DFT results

ferrite (iron), (111) facet, slab thickness = 12.2 Å / PW91 / net moment 2.50 μB/atom
(11-20) rhombohedral FeNi surface [R-3m, no. 166], slab thickness = 6.3 Å / GGA-PBE / net moment 1.72 μB/atom
(11-20) rhombohedral CsCrS2 surface [R-3m, no. 166], slab thickness = 5.5 Å / HSE / net moment 0.58 μB/atom
GdPt3, thin film exposing the (111) face, about 9 Å thick, with scandium in place of the outermost gadolinium / GGA-PBEsol / net moment 0.88 μB/atom
(11-20) hexagonal MgFeB4 surface [P6/mmm, no. 191], slab thickness = 7.5 Å / GGA-PBE / net moment 0.14 μB/atom
(010) orthorhombic Sr3Fe2O5 surface [Immm, no. 71], slab thickness = 3.8 Å / HSE / net moment 0.80 μB/atom
(110) orthorhombic NiCuO4 surface [Imma, no. 74], slab thickness = 7.9 Å / GGA-PBEsol / net moment 0.10 μB/atom
(11-20) rhombohedral NaCrSe2 surface [R-3m, no. 166], slab thickness = 5.7 Å / GGA-PBE / net moment 0.75 μB/atom
Fe2PtPd [Pmmm], (110) surface, 6.5 Å film / GGA-PBEsol / net moment 1.71 μB/atom
(10-10) kagome iron germanide surface, slab thickness = 15.6 Å / r²SCAN / net moment 1.03 μB/atom
trigonal cobalt(II) chloride [P-3m1, no. 164] / revPBE / net moment 1.00 μB/atom
L12 MnNi3 [Pm-3m], (111) surface, 8.1 Å film / GGA-PBEsol / net moment 1.31 μB/atom
orthorhombic FeCoB [Ima2, no. 46] / GGA-PBEsol / net moment 0.98 μB/atom
(11-20) hexagonal CoCu surface [P-6m2, no. 187], slab thickness = 3.7 Å / GGA-PBE / net moment 0.90 μB/atom
monoclinic VSnSe4 [P2/m, no. 10] / PBE+D3(BJ) / net moment 0.13 μB/atom
(10-10) trigonal CoPd surface [P-3m1, no. 164], slab thickness = 6.8 Å / vdW-DF2 / net moment 1.05 μB/atom
(110) tetragonal TiCo2Al surface [P4/mmm, no. 123], slab thickness = 6.2 Å / GGA-PBE / net moment 0.00 μB/atom
orthorhombic manganese arsenide [Pnma, no. 62] / GGA-PBEsol / net moment 0.79 μB/atom; vs measured: MnAs (NiAs type, P63/mmc): saturation moment per atom 1.7 μB (0 K)
(100) orthorhombic MgCoO2 surface [Pmn21, no. 31], slab thickness = 6.6 Å / r²SCAN (remark: not the ground state) / net moment 0.75 μB/atom
Heusler MnNi2Sb [Fm-3m], (110) surface, 6.2 Å film / LDA / net moment 0.97 μB/atom
(0001) rhombohedral iron(III) oxide surface [R-3c, no. 167], slab thickness = 6.6 Å / AM05 / net moment 0.93 μB/atom
(110) tetragonal CrFeNiCu surface [P4mm, no. 99], slab thickness = 5.2 Å / GGA-PBEsol (remark: doubtful) / net moment 1.22 μB/atom
RhCo [R-3m] / GGA-PBEsol / net moment 1.15 μB/atom
MnSn2 [I4/mcm], (101) surface, 10.3 Å film / GGA-PBEsol / net moment 0.78 μB/atom
(010) orthorhombic MnFeCo2 surface [Imm2, no. 44], slab thickness = 8.0 Å / GGA-PBEsol / net moment 2.32 μB/atom
tetragonal GdBi2O4I [P4/mmm, no. 123] / GGA-PBEsol / net moment 0.88 μB/atom
hexagonal vanadium monoselenide [P63/mmc, no. 194] / GGA-PBEsol (remark: not the ground state) / net moment 1.03 μB/atom
MnVN2 [R-3m] / revPBE / net moment 0.91 μB/atom
orthorhombic Mn2SO3 [Pmc21, no. 26] / GGA-PBEsol / net moment 1.00 μB/atom
(11-20) hexagonal Cr2AsSb surface [P-6m2, no. 187], slab thickness = 7.6 Å / BLYP / net moment 1.46 μB/atom
copper, thin film exposing the (110) face, about 10 Å thick, with nickel in place of the outermost copper / GGA-PBEsol (remark: doubtful) / net moment 0.00 μB/atom
rhombohedral FePt2Ni [R3m, no. 160] / GGA-PBE / net moment 0.99 μB/atom